formula, symmetry, case, theory, remark, isotropic part of the ²⁹Si hyperfine tensor [MHz], A_dip(²⁹Si) (A∥ = A_iso + 2A_dip) [MHz]
4H-silicon carbide, -, "Be_Si–Ge_Si center, 4H polytype, charge -1, spin 1/2, on the hexagonal site of Si and the hexagonal site of Si, about C1 symmetry, nucleus: Si with 4 C at 1.86 to 1.90 Å, 1.86 Å from the atom with the most spin", PBEsol on HSE06 geometries, the isotropic part lacks core polarization, 17.8, -1.25
diamond cubic Si, Fd-3m, "Au on Si's site next to interstitial Na, charge +1, spin 1/2, about Cs symmetry, nucleus: Si with 4 Si at 2.33 to 2.36 Å, 2.33 Å from the atom with the most spin, mean of 2 alike", DFT-HSE06, the ground state is unsure; the isotropic part lacks core polarization, -6.19, -4.17